First-principles data

gas-phase reaction WCl5 + SiH3NHSiH3 → W(N(SiH3)2)Cl4 + HCl, second reactant: a molecular model of an imide bridge; surface modeled: silicon nitride by ωB97M-V//ωB97X-D3(BJ) (remark: not checked against measurements; strong spin-orbit coupling is left out) → molar Gibbs energy change on reaction at 100 °C and a pressure of 1 bar -10.7 kJ mol⁻¹, molar Gibbs energy change on reaction at 200 °C and a pressure of 1 bar -7.7 kJ mol⁻¹, molar Gibbs energy change on reaction at 300 °C and a pressure of 1 bar -5.0 kJ mol⁻¹, molar Gibbs energy change on reaction at 400 °C and a pressure of 1 bar -2.4 kJ mol⁻¹